| formula | symmetry | method | result |
|---|---|---|---|
| Ca$_{5}$LaIn$_{6}$ | Cmmm | r2SCAN meta-GGA | electrons per atom (filled shells, La 5d) 2.4; band centre from the Fermi level (filled shells, La 5d) -1.95 eV; electrons per atom (filled shells, La 4f) 0.1; band centre from the Fermi level (filled shells, La 4f) -0.97 eV; electrons per atom (filled shells, In 5s) 1.5; band centre from the Fermi level (filled shells, In 5s) -5.34 eV |
| MnPd$_{8}$Al$_{2}$ | C2/m | r2SCAN meta-GGA | electrons per atom (filled shells, Mn 3d) 5.4; band centre from the Fermi level (filled shells, Mn 3d) -3.15 eV; electrons per atom (filled shells, Pd 4d) 9.4; band centre from the Fermi level (filled shells, Pd 4d) -2.90 eV; electrons per atom (filled shells, Al 3p) 2.0; band centre from the Fermi level (filled shells, Al 3p) -4.01 eV |
| La3Co2In7 | Cmmm | r2SCAN meta-GGA | electrons per atom (filled shells, La 5d) 2.2; band centre from the Fermi level (filled shells, La 5d) -1.88 eV; electrons per atom (filled shells, La 4f) 0.1; band centre from the Fermi level (filled shells, La 4f) -1.22 eV; electrons per atom (filled shells, Co 3d) 7.8; band centre from the Fermi level (filled shells, Co 3d) -1.86 eV |
| Ti$_{4}$MoMn$_{5}$ | P4/mmm | r2SCAN meta-GGA | electrons per atom (filled shells, Ti 3d) 3.0; band centre from the Fermi level (filled shells, Ti 3d) -1.79 eV; electrons per atom (filled shells, Mo 4d) 5.3; band centre from the Fermi level (filled shells, Mo 4d) -3.13 eV; electrons per atom (filled shells, Mn 3d) 5.9; band centre from the Fermi level (filled shells, Mn 3d) -1.80 eV |
| HfCo$_{4}$B$_{4}$ | P4$_{2}$/n | r2SCAN meta-GGA | electrons per atom (filled shells, Hf 5d) 2.9; band centre from the Fermi level (filled shells, Hf 5d) -3.65 eV; electrons per atom (filled shells, Co 3d) 7.8; band centre from the Fermi level (filled shells, Co 3d) -2.64 eV; electrons per atom (filled shells, B 2p) 2.7; band centre from the Fermi level (filled shells, B 2p) -4.99 eV |
| SrAcGa$_{3}$ | Cmcm | r2SCAN meta-GGA | electrons per atom (filled shells, Ga 4p) 2.4; band centre from the Fermi level (filled shells, Ga 4p) -1.98 eV |
| LaNi2In3 | P6/mmm | r2SCAN meta-GGA | electrons per atom (filled shells, La 5d) 2.2; band centre from the Fermi level (filled shells, La 5d) -2.28 eV; electrons per atom (filled shells, La 4f) 0.2; band centre from the Fermi level (filled shells, La 4f) -1.62 eV; electrons per atom (filled shells, Ni 3d) 8.9; band centre from the Fermi level (filled shells, Ni 3d) -1.69 eV |
| Tl2GeF7 | P1 | r2SCAN meta-GGA | electrons per atom (filled shells, Tl 6s) 1.6; band centre from the valence band top (filled shells, Tl 6s) -1.71 eV; electrons per atom (filled shells, Tl 6p) 0.4; band centre from the valence band top (filled shells, Tl 6p) -2.99 eV; electrons per atom (filled shells, Ge 4s) 0.5; band centre from the valence band top (filled shells, Ge 4s) -7.64 eV |